First-principles data

crystal & space group & case & functional & remark & overall reaction energy per atom removed [eV] \\
\hline
bulk PbF2 crystal & Fm-3m & etch reaction PbF2(s) + H(Me2amd)(g) → PbF(Me2amd)(g) + HF(g) (Me2amd = N,N'-dimethylacetamidinate) & rev-vdW-DF2//r2SCAN+rVV10 & only r2SCAN+rVV10 has a lab check's verdict & 2.39 \\